Computed values

Formula, Theory, Remark, log10 of the maximum achievable doping in cm⁻³
"ZnTe doped to 10^17.35 atoms/cm³ with lithium and to 10^19.5 atoms/cm³ with sulfur (grown at 1000 °C, anion share 1)", VASP (PBEsol), "in holes, at the solubility limit", 20.47
"crystal of SnS grown at anion share 1 and a temperature of 480 °C, with sodium doping of 10^18.75 per cm³", HSE (33% exact exchange) defect energies in mass action, "in holes, at the solubility limit", 19.72
"ZnTe doped to 10^18.06 cm⁻³ with arsenic, grown at 1000 °C in 10^−1 bar of hydrogen with the anion chemical potential a fraction 0.5 of the way from the anion-poor to the anion-rich limit, and subsequently annealed at 500 °C", VASP (PBEsol with hybrid band edges), "in holes, at the solubility limit", 19.23
"GaP doped to 10^18.3 cm⁻³ with zinc, grown at 800 °C in 10^−1.5 bar of hydrogen with the anion chemical potential a fraction 0.5 of the way from the anion-poor to the anion-rich limit, and subsequently annealed at 625 °C", VASP (PBEsol), "in holes, at the solubility limit", 20.25
"GaSe, doped with 10^18.05 cm⁻³ Zn and 10^20.7 cm⁻³ Te, grown at 900 °C with anion share 0.8", HSE06 defect energies in mass action, "in holes, at the solubility limit", 16.30
"WSe2, doped with 10^19.4 cm⁻³ Nb, grown at 675 °C with anion share 0.1", VASP (PBEsol with hybrid band edges), "in holes, at the solubility limit", 20.28
Si grown at 1200 °C and doped with Ga to 10^20.12 cm⁻³, our DFT code (r2SCAN), "in holes, at the solubility limit", 20.51
"GaSb, doped with 10^18.5 cm⁻³ Ge, grown at 700 °C with anion share 0", VASP (PBEsol), "in holes, at the solubility limit", 20.71